We ran r2SCAN on Li3Hg2Zn7In3S15 (Cm) and found that its formation energy is -0.91 eV per atom.

We ran r2SCAN on a Ca3 Mo1 O6(01-12) slab (R-3, #148) and found that its surface energy is 1.05 J/m².

We ran HSE06 on Mg9Ni4Cu5Sb9 (I-4m2) and found that its calculated band gap is 0.00 eV.

We ran r2SCAN+rVV10 on O23 Se3 U3 V2 (C2, #5) and found that its shear modulus is 16 GPa and its Young's modulus is 39 GPa.